Mg₃BN₃ (magnesium boron nitride) [P4/mmm], +1.2% uniaxial strain parallel to [001] / DFT-PBEsol (remark: doubtful) / κ_L along the c axis at room temperature 11.04 W/m-K
As3 Ba4 Bi1 O10 [P1] / SevenNet-0+D3(BJ) (machine-learned potential) / frequency of the lowest Γ-point optical mode (negative values denote imaginary frequencies) 39.79 1/cm
N4 Nb2 Ti1 W1 [P3m1] / rev-vdW-DF2 / heat of formation -1.2 eV atom⁻¹
ordered MnRu₂Al₁.₅In₁.₅ [I4/mmm] / DFT-r2SCAN / computed bandgap 0.0 eV
Al1 C2 Nb2 W1 [P6₃mc] / DFT-PBEsol / incompressibility 234 GPa
CsPS3 [Immm] / DFT-HSE06 / computed bandgap 3.1 eV
ordered EuPd₂As₀.₅P₁.₅ [Amm2] / DFT-HSE06 / density of electronic states g(E) within roughly 0.2 eV on either side of the Fermi level 0.314 states/eV per atom / near-E_F spin polarization 6.64 % / maximum local spin moment 6.909 μB
rock-salt cadmium selenide / DFT-PBEsol / density of electronic states g(E) within roughly 0.4 eV on either side of the Fermi level 0.307 states/eV per atom
niobium gallium carbide MAX phase [P6₃/mmc], biaxially strained by -1.5% in the (0001) plane / r2SCAN+D3(BJ)-ATM+SOC / atomic volume 14 Å³/atom
Al6 As1 P5 [C222], external pressure of 1 GPa / PET-OMAD-S (machine-learned potential) / atomic volume 21 Å³/atom
Ba2 Ca1 F6 [Immm] / SevenNet-0 (machine-learned potential) / heat of formation -3.8 eV atom⁻¹
kotulskite (palladium monotelluride) [P6₃/mmc], -2.25% uniaxial strain parallel to [0001] / DFT-HSE06 (remark: without LO-TO splitting) / highest phonon wavenumber at q = 0 (without LO–TO splitting) 203 1/cm
Lu2Hf2O7 [C2/m], on the lattice of La2Hf2O7 / DFT-HSE06 (remark: without LO-TO splitting) / highest phonon wavenumber at q = 0 (without LO–TO splitting) 743 1/cm
ordered K₀.₅Na₀.₅CaBr₃ [R3] / DFT-PBEsol (remark: without LO-TO splitting) / highest phonon wavenumber at q = 0 (without LO–TO splitting) 203 1/cm
Fe1 O1 Sc3 [Pm-3m], biaxially strained by -1% in the (111) plane / DFT-PBEsol (remark: without LO-TO splitting) / highest phonon wavenumber at q = 0 (without LO–TO splitting) 513 1/cm
Br1 F3 Pd1 Rb1 Tl1 [Pm], biaxially strained by +2% in the (001) plane / vdW-DF / computed minimum direct band gap 1.110 eV
F1 O1 Sr1 [C2/m] / SevenNet-0 (machine-learned potential) / frequency of the lowest Γ-point optical mode (negative values denote imaginary frequencies) 84.61 1/cm
Pt4 Ti3 [I4/mmm], -0.8% uniaxial strain parallel to [100] / DFT-PBEsol / density of electronic states g(E) within roughly 0.2 eV on either side of the Fermi level 0.802 states/eV per atom / strain energy 0.167 meV per atom / stress along the uniaxial loading direction (positive for tension) -0.409 GPa
ordered Mg₀.₅Cd₀.₅S [I-42d] / PET-MAD-S 1.6 (machine-learned potential) / Γ-point frequency of the computational cell's topmost phonon branch 352.2 1/cm
Pb1 Sn2 Ta9 [C2/m], biaxially strained by -1.2% in the (100) plane / HSE03+SOC / density of electronic states g(E) within roughly 0.4 eV on either side of the Fermi level 0.634 states/eV per atom / strain energy 3.917 meV per atom / mean in-plane normal stress in the tension-positive convention -2.558 GPa
Fe1 In1 Mn2 [P4/mmm] / DFT-HSE06 (remark: doubtful: this method may have relaxed the cell to another structure than the given one) / single-crystal elastic constant C13 67.06 GPa / single-crystal elastic constant C33 131.0 GPa / single-crystal elastic constant C44 65.33 GPa / maximum local spin moment 4.239 μB
C1 O5 Zr6 [P4/mmm] / WC / density of electronic states g(E) within roughly 0.4 eV on either side of the Fermi level 0.320 states/eV per atom
YVO4 [I41/amd], at 6 GPa / DFT-HSE06 / computed minimum direct band gap 4.500 eV; vs observed: YVO4 (I41/amd) at ambient pressure: optical gap = 4.0 eV (approximate absorption edge)
La2 O1 Sn2 Y2 [I4/mmm] / DFT-PBEsol (remark: without LO-TO splitting) / highest phonon wavenumber at q = 0 (without LO–TO splitting) 375 1/cm
Hg6 Mg1 Te7 [R3m], -1.6% uniaxial strain parallel to [0001] / HISS / computed bandgap 0.5 eV
C1 N5 Ta5 Ti1 [P3m1] / DFT-PBEsol / density of electronic states g(E) within roughly 0.4 eV on either side of the Fermi level 0.418 states/eV per atom / shear modulus (VRH average) 222.6 GPa / Young's modulus (Voigt–Reuss–Hill average) 546.2 GPa / single-crystal elastic constant C11 625.7 GPa / single-crystal elastic constant C12 197.6 GPa / single-crystal elastic constant C13 133.0 GPa
Hf1 Ni1 Pt2 [I4/mmm] / DFT-HSE06 / density of electronic states g(E) within roughly 0.2 eV on either side of the Fermi level 0.301 states/eV per atom / average v_F 6.119 10⁵ m/s
LaCoIrGe2 [I-4m2] / vdW-DF2 / atomic volume 20 Å³/atom
Cd2 Mg1 Se3 [P-3m1], in the unit cell of MgCd₂S₃ / r2SCAN+D3(BJ) / computed minimum direct band gap 1.496 eV
BaP2O6 [P-31m], on the lattice of RaP2O6 / HSE06+BSE / n_BSE(589 nm) 1.848; vs observed: unstrained BaP2O6 (amorphous): refractive index = 1.585 (at 589.3 nm, melt-quenched glass, nominal batch composition)
AgC₂N₃ (silver dicyanamide) [Pnma], biaxially strained by +2% in the (001) plane / DFT-HSE06 / computed minimum direct band gap 5.139 eV
S1 Te5 Zn6 [Cm], under biaxial strain of +2% in the (001) plane, other dimensions fixed / HSE06+D3(BJ) / frequency of the lowest Γ-point optical mode (negative values denote imaginary frequencies) 41.26 1/cm